Computed values

gaseous Se(OMe), name: methoxoselenium
functional: ωB97X-D3(BJ)
Se-O distance: 1.760 Å

bare W(110), Cl atom (in Cl2HSi; bonded to Si, and to W of the surface) of reacted SiHCl3 (split into Cl2HSi (on W) and Cl (on W)), coverage 0.88 per nm²
functional: PBEsol ΔSCF on r2SCAN+rVV10 geometries
remark: not checked against measurements; other products may be lower
core-level Cl 2p3/2 binding-energy shift (relative to Cl bonded to Si in gaseous SiHCl3, after adding the adsorbate-free surface's work function): -2.90 eV

breaking of the Ga-O bond in a cluster model of Ga$_2$O$_3$, Ga(OH)$_2$(H$_2$O)-OGa(OH)$_2$(H$_2$O), by HF with H$_3$O⁺ participation in the aqueous phase, 3 additional explicit water molecules, 1 M preassociated etchant, incoming ligand binds to the metal first
functional: LC-ωPBE-D3(BJ)/SMD//B3LYP-D4
remark: this method missed its lab check; includes the metal's uptake of water; the metal may hold too few waters; forms with a further bridge, which can be much lower, were left out
Gibbs energy of the reactant complex relative to the separated reactants (25 °C): -31.1 kJ/mol
Gibbs energy of the first transition state relative to the separated reactants (Ga-F forms, 25 °C): -7.7 kJ/mol
Gibbs energy of the intermediate relative to the separated reactants (with the bond whole and a new group other than water on the metal, 25 °C): -75.6 kJ/mol
Gibbs energy of the second transition state relative to the separated reactants (Ga-O breaks and H transfer, 25 °C): -26.2 kJ/mol
Gibbs energy of the product complex relative to the separated reactants (25 °C): -41.4 kJ/mol

amorphous WO$_3$, OH coverage 4.1 nm⁻² (native WOx model), reaction [C4H9S]* + MoCl5 → Cl* + [C4H9S]MoCl4 at a full inhibitor layer of butanethiol (bound by BuSH + OH* → C4H9S* + H2O; 4.1 per nm²), less one molecule per cell,, 1.46 nm² supercell, gas pressure 10 Pa
functional: transition-state theory on optB88-vdW//r2SCAN+rVV10
remark: not checked against measurements; from a constrained structure, not a true saddle; one patch of a glass that a learned potential made; with estimated vibrations
Arrhenius activation energy of the reaction from the adsorbed state (400 °C): 1.49 eV
log10 of the rate constant of the reaction from the adsorbed state in s⁻¹ (400 °C): 2.0
log10 of the reaction probability per collision (400 °C): -4.4